Simulation summary

* B2 CoBe: PBEsol magnetic moment per atom 0.2 μB per atom
* MoKCsF6 [F-43m, no. 216]: PW91 magnetic moment per atom 0.2 μB per atom